DFT results

With DFT-PBEsol, we obtain for InBSb2 (P3m1) (under biaxial strain of -1.6% in the (11-20) plane) a V/N of 25.0 Å3/atom.